GaTe, sheet, +1.5% uniaxial strain in its plane, at right angles to a shortest lattice vector | r²SCAN | electron affinity 3.8 eV
WMoS4, sheet | GGA-PBEsol | electron affinity 4.0 eV
germanous oxide, 2D sheet | GGA-PBE | electron affinity 2.6 eV
tin(II) oxide, 2D sheet, under an in-plane biaxial strain of +1% | GGA-PBE | electron affinity 2.4 eV
GeSe, sheet, +3% uniaxial strain along a shortest lattice vector, other dimensions held | HSE06 | electron affinity 3.4 eV
GaInSSe, 2D sheet, uniaxial Δa/a0 = +2%, with a the shortest lattice vector | optB86b-vdW (remark: doubtful) | electron affinity 4.9 eV
ordered W₀.₅Mo₀.₅Se₂, 2D sheet | rev-vdW-DF2 | electron affinity 3.7 eV
CdGeCl₆, 2D sheet, same cell size and shape as CdSiCl₆ | HSE06+D3(BJ) | electron affinity 4.8 eV
As2Se3, sheet, -2.4% uniaxial strain along a shortest lattice vector | LDA | electron affinity 4.3 eV
stannous sulfide, 2D sheet | HSE06@PBE | electron affinity 3.0 eV
ZnGeBr5Cl, sheet | PBE+D3 (remark: doubtful) | electron affinity 5.3 eV
bismuth sulphide, 2D sheet | LDA | electron affinity 5.5 eV
GePH6F, sheet | PBE+D3 (remark: doubtful) | electron affinity 2.3 eV
ordered InSe₀.₅S₀.₅, 2D sheet | HSE06 (remark: doubtful) | electron affinity 3.4 eV
ordered In₀.₅Ga₀.₅Se, 2D sheet, under an in-plane biaxial strain of +0.75% | PBE0@PBE (remark: doubtful) | electron affinity 4.0 eV
ordered W₀.₂₅Mo₀.₇₅O₃, 2D sheet, under an in-plane biaxial strain of +1% | HSE06@PBE (remark: doubtful) | electron affinity 6.5 eV
tungsten(IV) sulfide, 2D sheet | HSE06@PBE | electron affinity 3.6 eV
ordered Mo₀.₅W₀.₅Te₂, 2D sheet | HSE06@PBE | electron affinity 3.2 eV
SnSSe, 2D sheet | r2SCAN+rVV10 (remark: doubtful) | electron affinity 5.2 eV
W3S4Se2, sheet | r²SCAN (remark: doubtful) | electron affinity 3.6 eV
GeSc₂Te₄, 2D sheet, +2.4% uniaxial strain along the shortest lattice vector, other dimensions fixed | GGA-PBEsol | electron affinity 4.6 eV
MnBiSbTe4, sheet, +2.4% biaxial strain in its plane | GGA-PBE | electron affinity 4.4 eV
ScTeCl, sheet | GGA-PBE | electron affinity 4.9 eV
Hf3S4Se2, sheet, +0.75% biaxial strain in its plane | WC (remark: doubtful) | electron affinity 4.9 eV
FeGa₂Li₃S₆, 2D sheet | HSE06 (remark: not the ground state) | electron affinity 5.2 eV
HfSSe, 2D sheet, uniaxial Δa/a0 = +0.8%, with a the shortest lattice vector | SCAN | electron affinity 5.0 eV
BiSbTe3, sheet | GGA-PBEsol | electron affinity 4.4 eV
platinic oxide, 2D sheet | PW91 | electron affinity 5.4 eV
InGaS2, sheet | PBE+D3 (remark: doubtful) | electron affinity 4.3 eV
SnTiHf₂S₈, 2D sheet, under an in-plane biaxial strain of +3.2% | GGA-PBE | electron affinity 5.8 eV
magnesium diiodide, 2D sheet, uniaxial ΔL/L0 = +1.6% along the in-plane direction orthogonal to a shortest lattice vector | vdW-DF-cx | electron affinity 2.6 eV
HfZrS4, sheet, +3.6% uniaxial strain along a shortest lattice vector, other dimensions held | LDA | electron affinity 5.5 eV